- bare, unpassivated (001) surface of the monoclinic polymorph of HfO2, intact adsorbed C2H4, adsorbed at an areal density of 0.95/nm²: r2SCAN on r2SCAN+rVV10 geometries (remark: the surface is metastable, as it has a lower form; a bond of the surface opens) adsorbate-induced VL shift vs. the surface before adsorption -0.12 eV
- (101) surface of α-cristobalite SiO2 with a single-silanol density of 4.9 nm⁻², intact adsorbed Me2NNH2, adsorbed at an areal density of 0.61/nm²: r2SCAN on r2SCAN+rVV10 geometries adsorbate-induced VL shift vs. the surface before adsorption -0.84 eV